According to rev-vdW-DF2, α-nitrogen (N) (uniaxially strained by -3.6% along [110]) has a crystal density of 1.125 g/cm3, an average distance from each atom to its closest neighbor of 1.111 Å, a min. N–1NN distance of 1.111 Å, a distance from N to its farthest first-shell neighbor of 1.111 Å and a mean transverse strain ε_trans of 1.506 %. Experiment gives unstrained N2 (solid, Pa-3) a density of 1035 kg/m³ (solid at low temperature).
At the r2SCAN level, Hf2Ta6SiGe3 in C2 shows a formation energy from the elements of -0.48 eV per atom.
According to PBEsol, the strontium platinum germanide SrPtGe3 in I4mm has a cell volume per atom of 20.3 Å³/atom.
According to PBEsol, intermetallic HfTa7 in P4/mmm has a calculated band gap of 0.00 eV.
According to LDA, C4H12I4N2 in P-1 (under 3 GPa) (remark: doubtful) has an electron band mass of 1.04 m_e.
According to MACE-MPA-0 (machine-learned potential), Ag2LiSbTe4 in I-42m has a bulk modulus K of 26 GPa.
According to LDA, intermetallic LiTiRhSn in F-43m (in the unit cell of LiZrRhSn) has a bulk modulus K of 101 GPa.
According to r2SCAN+rVV10, C2N2Te3 in Pnma ((100) plane strained biaxially by +2.4%) has a calculated band gap of 1.75 eV.